Calculations on titanium vanadium carbide (Ti6VC) [R3m, rhombohedral] with r²SCAN yield a density of 4.75 g/cm³, a cohesive energy of 5.25 eV/atom and a states at Fermi level of 0.992 per eV per atom.

With PBE, we obtain for YPt2B2C [I4/mmm] a density of 10.91 g/cm³, an energy above competing phases of 83 meV/atom, a cohesive energy of 6.55 eV/atom and a states at Fermi level of 0.40 per eV per atom.

Calculations on Ca2MgSi3N6 [P1] with PBE yield a density of 3.14 g/cm³, an energy above competing phases of 23 meV/atom and a cohesive energy of 5.39 eV/atom.

With r2SCAN+rVV10, we obtain for potassium barium oxide (K2BaO2) [P-3m1, trigonal] a density of 3.96 g/cm³, an energy above competing phases of 40 meV/atom and a cohesive energy of 3.77 eV/atom.

In the lab, CoSb (P63/mmc) shows a density of 8.8 g/cm³ (hexagonal, 298 K). Calculations on NiAs-type cobalt monoantimonide [P6_3/mmc, hexagonal] with r2SCAN+rVV10 yield a density of 9.18 g/cm³, a cohesive energy of 3.94 eV/atom and a states at Fermi level of 0.59 per eV per atom.

With PBEsol, we obtain for vanadium silicide (V3Si2) [P4/mbm, tetragonal] a density of 5.42 g/cm³ and a states at Fermi level of 0.98 per eV per atom.

As measured, CaNb2O6 (Pbcn) has a density of 4.7 g/cm³ (orthorhombic, single crystal, directly measured, not X-ray, direct density measurement). With r2SCAN+rVV10, we obtain for fersmite (calcium metaniobate) a density of 4.79 g/cm³, an energy above competing phases of -36 meV/atom and a cohesive energy of 6.82 eV/atom.

As measured, LiCN (Pnma) has a density of 1.0755 g/cm³ (orthorhombic). With r²SCAN, we obtain for LiCN [Pnma] a density of 1.04 g/cm³, an energy above competing phases of 308 meV/atom and a cohesive energy of 4.99 eV/atom.